- melt-quenched amorphous antimony-selenium (22 at.% Sb and 78 at.% Se): r²SCAN+D3 (remark: a learned potential made the glass; the network and its density may be an artifact of the potential) computed bandgap without tail states 1.497 eV